First-principles data

Si-terminated hexagonal MoSi₂(10-11) surface with one Si atom 0.6 Å below it replaced by Pd by rev-vdW-DF2 (remark: this method missed its lab check on pure metals) => E_f(Pd_Si) with respect to solid Pd and Si 0.39 eV, E_seg (vs. equivalent site 4.5 Å deep, negative when this site is preferred) -0.92 eV
ScSi(010) slab with one Ta atom substituted at the Si site 5.4 Å below its Sc-terminated surface, axes c < a < b by BEEF-vdW on rescaled rev-vdW-DF2 geometries (remark: the same calculation in rev-vdW-DF2 missed its lab check on pure metals; run without spin, though it may be magnetic) => E_f(Ta_Si) with respect to solid Ta and Si 3.87 eV
single Zr dopant replacing a host atom 2.1 Å under the Cu(111) surface by rev-vdW-DF2 (remark: this method missed its lab check on pure metals) => E_f(Zr_Cu) with respect to solid Zr and Cu 0.34 eV, E_seg (vs. equivalent site 4.1 Å deep, negative when this site is preferred) -0.14 eV
single As dopant replacing a host atom 2.3 Å under the Ru(10-11) surface by BEEF-vdW on rescaled rev-vdW-DF2 geometries (remark: the same calculation in rev-vdW-DF2 missed its lab check on pure metals) => E_form(As_Ru) with respect to AsH₃(g) − 3/2 H₂(g) and solid Ru 0.24 eV, E_seg (vs. equivalent site 4.4 Å deep, negative when this site is preferred) 0.22 eV